Computed values

| crystal | symmetry | system | theory | result |
|---|---|---|---|---|
| NbSSe | P$\bar{6}$m2 | - | PBE | electronic density of states near the Fermi level (within about 0.2 eV) 0.847 states/eV per atom |
| SiGeP$_2$O | P2$_1$ | +0.5% biaxial strain in the (010) plane | r2SCAN | a-axis length 6.001 Å; lattice constant b 5.937 Å; c-axis length 6.076 Å; mass density 3.067 g/cm3; average nearest-neighbor distance 1.918 Å; d$_{min}$(Ge–first shell) 1.828 Å |